{"formula": "As4CdGa2Si", "sg": "I-42m", "xc": "WC", "formation energy [eV per atom]": -0.20}
{"formula": "CsCl-type LaAg", "sg": "Pm-3m", "case": "(110) surface, 8.0 Å film", "xc": "DFT-PBEsol", "work function [eV]": 3.01}
{"formula": "ordered LaP0.8Sb0.2", "sg": "C2/m", "xc": "DFT-PBEsol", "density of states within about 0.4 eV of the Fermi level [states/eV per atom]": 0.230}
{"formula": "HMg2N", "sg": "Fd-3m", "xc": "DFT-HSE06", "median energy of the optical transitions [eV]": 6.869}
{"formula": "CaO4Ti2", "sg": "Cmcm", "case": "Re dopant on a Ti site (Re_Ti), substituted fraction x = 1/12", "xc": "DFT-r2SCAN", "substitution energy [eV]": 5.42}
{"formula": "CaSnZn", "sg": "Pnma", "xc": "DFT-r2SCAN", "lattice constant a [Å]": 7.669, "lattice constant b [Å]": 4.647, "lattice constant c [Å]": 7.991, "density [g/cm³]": 5.228, "mean distance to the nearest neighbour [Å]": 2.865, "shortest distance between two atoms [Å]": 2.725}
{"formula": "ordered Sr0.5Ca0.5Ni2Sn", "sg": "P-6m2", "case": "Sb dopant on a Sn site (Sb_Sn), substituted fraction x = 1/8", "xc": "DFT-r2SCAN", "lattice constant a [Å]": 4.333, "lattice constant c [Å]": 10.12, "mean distance from the doped site to its 6 nearest neighbours [Å]": 2.519, "change in volume per atom [%]": -0.274}
{"formula": "Al4BaGa2", "sg": "Cmmm", "case": "(1 1 0) facet, film thickness 8.6 Å", "xc": "vdW-DF2", "remark": "doubtful: it includes the strain energy of another functional's geometry", "surface energy [J/m²]": 0.49}
{"formula": "NiRuScZn", "sg": "F-43m", "case": "(1 1 0) facet, film thickness 6.4 Å", "xc": "DFT-r2SCAN", "mean distance to the nearest neighbour [Å]": 2.540, "distance between the film's outermost nuclei [Å]": 4.543, "shortest distance between two atoms [Å]": 2.437}
{"formula": "Br3K", "sg": "P-1", "case": "(0 0 1) facet, film thickness 14.0 Å", "xc": "SevenNet-l3i5 (machine-learned potential)", "surface energy [J/m²]": 0.06}
{"formula": "CuInMn2Se4", "sg": "I-42m", "case": "neutral antisite Mn on the Se sublattice (Mn_Se), 32-atom supercell", "xc": "DFT-r2SCAN", "remark": "doubtful: the moment doesn't fit the electron count, so bands are partly filled on this k-mesh", "net spin moment of the cell [μB]": 4.828, "largest spin moment on one atom [μB]": 4.285}
{"formula": "GaGeLaZn2", "sg": "Imm2", "case": "(0 1 0) facet, film thickness 8.6 Å", "xc": "SevenNet-l3i5 (machine-learned potential)", "surface energy [J/m²]": 0.64}
{"formula": "Cu4Hf2Si4Ti", "sg": "C2/m", "case": "neutral antisite Cu on the Si sublattice (Cu_Si) (next to 2 Cu, 4 Hf, 1 Si and 2 Ti), 33-atom cell, chemical potentials of the pure elements", "xc": "DFT-PBEsol", "formation energy [eV]": 1.09}
{"formula": "O3Te", "sg": "R-3c", "case": "Ta dopant on a Te site (Ta_Te), 25% Ta-doped", "xc": "RS-DDH", "calculated gap between filled and empty levels [eV]": 0.000, "net spin moment of the cell [μB]": 1, "largest spin moment on one atom [μB]": 0.149}
{"formula": "ordered Cd0.25Hg0.25Zn0.5Se", "sg": "Pm", "xc": "DFT-HSE06", "volume [Å³ per atom]": 26.0}
{"formula": "Se4SnZn2", "sg": "P-42m", "xc": "revTPSS", "median energy of the optical transitions [eV]": 4.598}